DFT results

unpassivated clean AlAs(110) surface, reaction N (adatom) + As (top layer) → N (top layer) + As (adatom) (incorporation of an adatom), cell cross-section 1.36 nm² parallel to the surface by r2SCAN+rVV10 (remark: includes a rearrangement of the surface) → mean length of the N atom's bonds to the host (in the top layer) 1.82 Å